Simulation summary

HSE06 on r2SCAN geometries predicts that an O atom (bonded to 1 In, 1 Ga and 1 Zn; 3.88 Å from the defect) at an O vacancy holding one H (charge +1; as H on metal; the missing O was bonded to 3 In; nearest metals In at 1.9 Å, In at 2.2 Å, In at 2.3 Å, Ga at 2.9 Å and Ga at 3.5 Å) in amorphous InGaZnO<sub>4</sub> cooled from the melt at 3 K/ps (remark: such values missed their lab check; a learned potential made the glass) has a NQCC C_Q for ¹⁷O of -5.06 MHz.